Simulation summary

formula  symmetry  system  theory  remark  result
zinc-blende BeSe  F-43m  -  r2SCAN+D3(BJ)  -  highest Γ-point phonon frequency of the simulation cell 621.4 cm-1
TiMnIrSn  F-43m, No. 216  -  r2SCAN  -  highest Γ-point phonon frequency of the simulation cell 282.8 cm-1
La2C2SO  Cm  -  PBEsol  -  highest Γ-point phonon frequency of the simulation cell 1848 cm-1
BaAgGe3  Fmm2  -  PET-MAD-S 1.6 (machine-learned potential)  -  highest Γ-point phonon frequency of the simulation cell 190.3 cm-1
Ba6Bi2SbBr3  C2/m  -  r2SCAN  -  highest Γ-point phonon frequency of the simulation cell 112.4 cm-1; mixing energy relative to Ba2SbBr and Ba2BiBr in the R-3m structure 0.245 meV/atom
Li3VS3Se  R3m, No. 160  -  MACE-MPA-0 (machine-learned potential)  -  highest Γ-point phonon frequency of the simulation cell 490.9 cm-1
bismuth oxysulfide  Pnnm, No. 58  pressure: 16 GPa  r2SCAN  -  highest Γ-point phonon frequency of the simulation cell 599.4 cm-1
gallium nitride  -  -  r2SCAN  -  highest Γ-point phonon frequency of the simulation cell 697.9 cm-1
CsLi2Cl3  Immm, No. 71  -  SevenNet-0+D3(BJ) (machine-learned potential)  doubtful: it relaxed to a cell whose proportions differ from the given one's by over 8%  highest Γ-point phonon frequency of the simulation cell 355.1 cm-1
Cs3Au2Cl2Br3  I4/mmm, No. 139  -  r2SCAN+D4  -  highest Γ-point phonon frequency of the simulation cell 178.6 cm-1
La2TeSeCl2  Pmm2, No. 25  -  rVV10  -  highest Γ-point phonon frequency of the simulation cell 207.5 cm-1
InGaAlBN4  I-4, No. 82  -  PET-MAD-S 1.6 (machine-learned potential)  -  highest Γ-point phonon frequency of the simulation cell 776.7 cm-1
YBiS2Se  P2/m, No. 10  -  r2SCAN+D3(BJ)  -  highest Γ-point phonon frequency of the simulation cell 272.4 cm-1; mixing energy relative to Bi2S2Se and Y2S2Se in the R-3m structure 7.217 meV/atom
NiRhCo8  P4/m, No. 83  -  HSE06  doubtful: the run may have ended in a false, metastable or unconverged electronic or spin state  highest Γ-point phonon frequency of the simulation cell 293.5 cm-1
Gd3GaO6  Cm, No. 8  -  HSE06  -  highest Γ-point phonon frequency of the simulation cell 713.5 cm-1; highest spin magnetic moment among all atomic sites 6.915 μ_B
CaAlSnGe2  Cm  -  PET-MAD-S 1.6 (machine-learned potential)  doubtful  highest Γ-point phonon frequency of the simulation cell 274.9 cm-1
PdNiCuIn  P-1, No. 2  -  SevenNet-0 (machine-learned potential)  -  highest Γ-point phonon frequency of the simulation cell 222.9 cm-1
La2NiO2  I4/mmm, No. 139  -  HSE06  -  highest Γ-point phonon frequency of the simulation cell 543.4 cm-1
Ac4AsPH4Br2  C2/m, No. 12  -  r2SCAN  -  highest Γ-point phonon frequency of the simulation cell 997.5 cm-1; mixing energy relative to Ac2PH2Br and Ac2AsH2Br in the P-3m1 structure 1.261 meV/atom
ordered MgSnP1.5Sb0.5  C2, No. 5  -  HSE06  -  highest Γ-point phonon frequency of the simulation cell 352.2 cm-1
Cs2GeS3  C2/m, No. 12  -  r2SCAN  -  highest Γ-point phonon frequency of the simulation cell 429.5 cm-1
ordered In0.8Ga0.2As0.8P0.2  Imm2, No. 44  -  r2SCAN  -  highest Γ-point phonon frequency of the simulation cell 315.9 cm-1; mixing energy relative to Ga5As4P and In5As4P in the Imm2 structure 16.41 meV/atom
Lu3InGaN5  Imm2, No. 44  -  r2SCAN  -  highest Γ-point phonon frequency of the simulation cell 623.0 cm-1
ordered Na0.5Li1.5BF5  C2/m, No. 12  -  r2SCAN  -  highest Γ-point phonon frequency of the simulation cell 1096 cm-1